Calculated properties

formula	symmetry	system	method	remark	result
Pb2Si3Ge5	Imm2	-	hybrid DFT (HSE06)	-	density of states within about 0.4 eV of the Fermi energy 0.065 states/eV per atom
AgAu3Sn2Ti2Te8	C2	-	DFT (r2SCAN)	-	ΔH_mix relative to Ag2SnTiTe4 (Fmm2) and Au2SnTiTe4 (Fmm2) 0.565 meV/atom
ZrCrNi4	F-43m	tantalum atom occupying a zirconium lattice site, on 1 of 4 sublattice sites	PBEsol+DMFT	not the ground state	maximum dynamically screened moment of a d shell in the paramagnetic state 4.007 μB; largest instantaneous d-shell magnetic moment 4.145 μB
Y2Sc2GeBiTe2	P2/m	-	DFT (LDA)	-	density of states within about 0.4 eV of the Fermi energy 0.379 states/eV per atom
ordered WS1.5Se0.5	P3m1	neutral hydrogen at an interstitial site, cell size N_atoms = 24	DFT (LDA)	doubtful	total spin moment per cell 0.000 μB; largest local magnetic moment (spin contribution) 0.000 μB
Ti4CoNi3Si4	Pm	-	PET-OMat-S (machine-learned potential)	-	E_form -0.82 eV/atom
CsCoC4O4	I-4	-	r2SCAN+rVV10	-	computed widest DOS gap near the Fermi level E_F 4.121 eV; computed E_LUMO − E_HOMO 4.121 eV
cinnabar (HgS)	-	selenium atom occupying a mercury lattice site, on 1 of 12 sublattice sites	SevenNet-l3i5 (machine-learned potential)	doubtful: it includes the strain energy of another functional's geometry	substitutional energy 0.99 eV